DFT results

the protolytic ligand exchange Ti(CH3CH(CH3)O)4 + HI → Ti(CH3CH(CH3)O)3I + CH3CH(CH3)OH in the gas phase was studied in transition-state theory with Eckart tunneling on PBE0-D3(BJ)//ωB97X-D3(BJ) (remark: the same calculation in ωB97M-V missed its lab check on rates; overstated, as the saddle lies below the reactants; another path may be far faster), where its decadic logarithm of the reaction rate constant in cm³ per molecule per second at 100 °C in the high-pressure limit equals -9.7, its decadic logarithm of the reaction rate constant in cm³ per molecule per second at 200 °C in the high-pressure limit equals -10.2, its decadic logarithm of the reaction rate constant in cm³ per molecule per second at 300 °C in the high-pressure limit equals -10.8 and its decadic logarithm of the reaction rate constant in cm³ per molecule per second at 400 °C in the high-pressure limit equals -11.2. the reaction Rh(CH2CHCHCH2)(Cp)* → Rh(Cp)* + CH2CHCHCH2* on Rh(211) precovered with 7.9 O per nm² (1.78 nm² of surface per periodic cell) was studied in r2SCAN+rVV10//rev-vdW-DF2 (remark: the same calculation in rev-vdW-DF2 missed its lab check on clean surfaces' barriers; the surface itself rearranges; the layer rearranges into a higher form than its reference, and a lower one may exist; only an estimate, as no saddle converged; the slab's lower magnetic state isn't used), where its activation energy from the adsorbed reactant equals 0.35 eV and its transition-state energy relative to the gas-phase reactant equals -1.98 eV. the reaction Si3H8* → SiH3SiH2* + SiH3* on Si-terminated tetragonal MoSi2(112) precovered with 14.5 F per nm² (1.24 nm² cell) was studied in harmonic transition-state theory on rev-vdW-DF2 (remark: this method missed its lab check on clean surfaces' barriers; the surface itself rearranges; the layer rearranges into a lower form than its reference; the layer has a lower arrangement that the search missed; counts from the reactant's rearranged layer; may include a further rebuilding of the surface; no saddle, and the path may rise further), where its log10 of the forward rate constant in s⁻¹ at 200 °C equals -12.4, its log10 of the forward rate constant in s⁻¹ at 300 °C equals -7.7 and its log10 of the forward rate constant in s⁻¹ at 400 °C equals -4.4. the reactant complex for gas-phase abstraction from CrO2Cl2 by SiCl3 to give CrO2Cl and SiCl4 (spin-1/2 state) was studied in ωB97X-D3(BJ), where its ΔS with respect to the free reactants at 298 K and 1 bar equals -141.9 J/(mol K), its Σq_Hirshfeld (atoms of reactant 1) equals -0.04 e and its α minus β electron population on the first reactant's atoms equals 0.01. interstitial H in amorphous In-Si oxide (In:Si = 14:1) (152-atom sample no. 5) was studied in HSE06 (relaxed in HSE06) (remark: a learned potential made the glass; the activation energy is too high, to judge by measurements on In-Ga-Zn oxides), where its Em (long-range, from the deepest site), q = +1 equals 1.36 eV. An O atom (neighbours Zn at 2.02 Å (which has 4 O), Zn at 2.06 Å (4 O), Zn at 2.08 Å (4 O), In at 2.13 Å (5 O); 2.32 Å from the defect) at an O vacancy (charge +2; the missing O was bonded to 3 In and 2 Zn; nearest metals Zn at 2.2 Å, In at 2.4 Å, In at 2.4 Å, Zn at 2.4 Å and In at 2.6 Å) in amorphous ternary oxide containing indium and zinc in a mole ratio of 1 to 2 (smeared by 1 eV, energy axis anchored to the peak position measured for ZnO) was studied in LAK with a full core hole on r2SCAN geometries (remark: not checked against measurements; a learned potential made the glass), where its maximum cross-section σ_max of the 1st of 2 O K-edge absorption peaks equals 1.26 Mb and its O K-edge XANES peak height (absolute cross section, 2nd of 2 peaks) equals 0.54 Mb. Within HSE06, In on Si's site next to Se on Si's site in diamond cubic Si (space group Fd-3m) (charge 0, spin 1/2, about C3v symmetry, nucleus: Si with 3 Si at 2.34 Å and 1 Se at 2.48 Å, with the most spin, mean of 3 alike) (remark: probably depends on the cell's size; the isotropic part lacks core polarization) is found to have a smallest-magnitude principal value of the ²⁹Si hyperfine tensor of -18.3 MHz, a middle principal silicon-29 HFC value by magnitude of -18.4 MHz and a largest-magnitude principal component of A(²⁹Si) of -57.0 MHz. A top Sn atom (originally bonded to 5 O) carrying 3 SCH3 (the surface has 3 H on its O atoms) on bare rutile-phase SnO2(110) slab (simulation cell with a 1.29 nm² cross-section parallel to the surface) was studied in r2SCAN+rVV10 (remark: a state may be metastable; sensitive to the slab's thickness), where its Bader charge on Sn equals 2.02 e, its net Bader charge of all ligands equals -1.14 e, its outward atomic displacement of Sn equals 2.05 Å, its shortest surface bond of the Sn atom equals 2.09 Å and its number of surface bonds retained by the Sn atom equals 3. the reaction SiBrI* → SiBr* + I* on Si-terminated C54-TiSi2(111) was studied in r2SCAN+rVV10//rev-vdW-DF2 (remark: the same calculation in rev-vdW-DF2 missed its lab check; no saddle, as the path falls straight to the products), where its ΔE_max of the proposed path vs. adsorbed reactant equals 0.26 eV. Within HSE06, a near-interface V_P-F defect in a pseudomorphic In0.5Ga0.5As/InP(001) heterostructure (2.3 Å deep in InP, measured from interface 1) (remark: one site in one model; includes a wider rearrangement of the stack; not checked against measurements) is found to have a binding energy (positive if bound) relative to interstitial F 6.4 Å into the InP (Fermi level at the CBM of In0.5Ga0.5As) of 1.65 eV. an O vacancy with added SH near the interface of amorphous SiO2 on amorphous InGaZnO4 (z = 1.3 Å into amorphous InGaZnO4, with z = 0 at interface 1) was studied in r²SCAN (remark: one site in one model; a lower structure may be missing; the passivant doesn't stay bonded at the defect; includes a wider rearrangement of the stack; an unsure charge correction; not checked against measurements), where its passivation reaction energy (negative if exothermic) exchanging atoms with orthorhombic S8 and H2 molecules (Fermi level at mid-gap of amorphous InGaZnO4) equals -1.30 eV and its energy change on passivation from H2S, evolving 1/2 H2, with the Fermi level at midgap of amorphous InGaZnO4 (exothermic < 0) equals -1.02 eV. CoCp(CO)2 adsorbed on amorphous HfO2 with 6.7 F per nm² (molecular adsorption, coverage 0.84 nm⁻²) was studied in r2SCAN+rVV10 (remark: one small patch, and a learned potential made the glass; the surface is metastable, as it has a lower form), where its shortest Co-Hf bond length between adsorbate and surface equals 3.37 Å, its shortest O-Hf bond length between adsorbate and surface equals 2.48 Å, its largest adsorption-induced change in Co-C bond length equals 0.036 Å, its largest adsorption-induced change in C-C bond length equals 0.015 Å and its largest adsorption-induced change in C-O bond length equals 0.014 Å. Within DD-r2SCAN, the Si_N–Mg_Si pair in beta-N4Si3 (on N bonded to 3 Si at 1.74 Å on average, magnetization 1 μB per cell at charge -2 and 0 μB per cell at charge -3) (remark: the pair isn't bound at some charges; such barriers missed their lab check, and real ones can be far lower) is found to have an electron capture barrier Eb (classical, CCD, initial charge state q = -2) of 0.30 eV and a non-radiative electron-capture barrier by Marcus theory, starting from charge state -2 of 0.15 eV. PdSi (space group Pnma) (MnP structure with b < a < c, under uniaxial tensile stress in the [001] direction) was studied in r²SCAN, where its [100] lateral strain at a longitudinal tensile strain of 15% equals -1.3 %, its [100] lateral strain at a longitudinal tensile strain of 17.5% equals -1.9 % and its [100] lateral strain at a longitudinal tensile strain of 20% equals -2.5 %. Within harmonic transition-state theory on r2SCAN+rVV10//rev-vdW-DF2, dissociation of adsorbed SiHCl3 into SiCl3* and H* on Si-terminated WSi2(112) (tetragonal phase) bearing 4.0 N(CH3)2 per nm² (1.24 nm² of surface per periodic cell) (remark: the same calculation in rev-vdW-DF2 missed its lab check on clean surfaces' barriers; the barrier may be too low, as DFT didn't follow the whole path; may be too fast, as any rise to the separated fragments isn't counted) is found to have a log10 of the forward rate constant in s⁻¹ at 200 °C of 2.8, a log10 of the forward rate constant in s⁻¹ at 300 °C of 4.5, a log10 of the forward rate constant in s⁻¹ at 400 °C of 5.7 and a log10 of the probability of reaction per impinging gas molecule at 300 °C, provided the layer does not block it of -8.4. Within RPBE//rev-vdW-DF2, the reaction CH3C(C)CH2* → CH3C(C)CH* + H* on Si-terminated Mo5Si3(110) is found to have an activation energy from the adsorbed reactant of 1.18 eV. Within r²SCAN, an In atom (with a share of the trapped electrons; neighbours O at 2.14, 2.18, 2.26 and 2.28 Å; nearest metal In at 2.90 Å; 1.95 Å from the defect) at an O vacancy (charge 0; the missing O was bonded to 4 In; nearest metals In at 1.9 Å, In at 1.9 Å, In at 2.3 Å, In at 2.4 Å and In at 3.8 Å) in amorphous In-Zn oxide (In:Zn = 5:1) (remark: such values missed their lab check, which had only other elements; a learned potential made the glass; it may ionize in a larger cell; the sign means little, as η is near 1) is found to have a ¹¹⁵In quadrupolar coupling constant C_Q of 179 MHz and a quadrupolar asymmetry of 0.94. oxygen vacancy near the a-La2O3/a-SiO2 interface (z = 6.0 Å into amorphous SiO2, with z = 0 at interface 1) was studied in HISS (remark: one site in one model; a metastable level in HSE06; the same calculation in HSE06 missed its lab check), where its trap energy ET − EV for the +2/+1 transition, with respect to the a-La2O3 valence band equals 1.08 eV, its trap energy ET − EV for the +1/0 transition, with respect to the a-La2O3 valence band equals 0.35 eV and its trap energy ET − EV for the -1/-2 transition, with respect to the a-La2O3 valence band equals 4.98 eV. A C atom (in C4H10In; bonded to 3 H and C; one of 2 alike) of the adsorbed product of the step O-H* + InEt3 → O-InEt2* + C2H6 on hydroxylated wurtzite ZnO(0001) with a bridging OH density of 5.6 × 10¹⁴ cm⁻² (coverage = 0.92/nm2) was studied in r2SCAN+rVV10 (remark: the slab has an unscreened polarization field; the product may have lower forms), where its d_C-H equals 1.10 Å, its interatomic distance between bonded C atoms equals 1.53 Å and its height relative to the topmost heavy atom of the surface before adsorption equals 1.7 Å. Within ωB97M-V/C-PCM//B3LYP-D4, the aqueous cleavage of the Si-O bond of Si(OH)3-OSi(NH2)3 (a cluster model of silicon oxynitride) by HF (3 further explicit waters, etchant at 1 mol/L, associative path) (remark: this method missed its lab check) is found to have a Δ‡G at 25 °C (greatest increase from the reactants or any preceding local minimum) of 42.6 kJ mol⁻¹ and a lg(k/s⁻¹) per bond from Eyring theory at 25 °C and c(etchant) = 1 mol/L of 5.3. Interstitial O in wurtzite GaN (space group P63mc) (charge -2, C3v symmetry) was studied in r²SCAN, where its average O–Ga bond length over 3 bonds to the defect O equals 1.895 Å and its net μ_spin equals 0 Bohr magnetons. Within HSE06-D3(BJ)//r2SCAN+rVV10, the etch step *Y + *OH + HBr(g) → *Y-Br + H2O(g) (HBr turning OH into H2O; once the site has reacted with 1 HBr) on clean bixbyite-type Y2O3(111) (computational cell spanning 1.94 nm² in the surface plane) is found to have a calculated E_gap (thin slab, incl. surface states, before reaction) of 4.38 eV, a vacuum-aligned HOMO level of the starting slab of -6.49 eV, a slab LUMO energy vs. vacuum before the reaction step of -2.11 eV, a calculated HOMO–LUMO gap of the thin slab at the transition state, including surface states of 4.39 eV, a calculated gap between the highest occupied and lowest unoccupied levels of the thin slab, surface states included, after the step and loss of any gaseous product of 4.38 eV and an E_HOMO − E_vac of the slab (after the step, any gaseous product desorbed) of -6.77 eV. Within ωB97M-V//r2SCAN+rVV10, CHF3 on the Si0.5Ge0.5(100) surface bearing OH on Si and H on Ge of every dimer in the alternate-side configuration (molecular adsorption, coverage 0.82 nm⁻²) (remark: not checked against measurements; one random arrangement of the alloy) is found to have an adsorbate binding energy Eb (more negative = stronger binding) of -0.37 eV. Within rev-vdW-DF2, Ir(C2H4)2Cp adsorbed on Ir(111) precovered with 5.6 CO per nm² (1.61 nm² of surface per periodic cell) is found to have a minimum adsorbate–surface C–Ir distance of 2.27 Å, a longest intra-adsorbate Ir-C bond length of 2.43 Å and a length of the longest C-C bond within the adsorbed species of 1.48 Å.